gas-phase reaction SiHMe(OEt)2 → SiMe(OEt)2 + H; a collision-limit estimate on PBE0-D3(BJ) (remark: not checked against measurements); log10(k∞,max/s⁻¹) at 200 °C: -24.8; log10(k∞,max/s⁻¹) at 300 °C: -17.6; log10(k∞,max/s⁻¹) at 400 °C: -12.5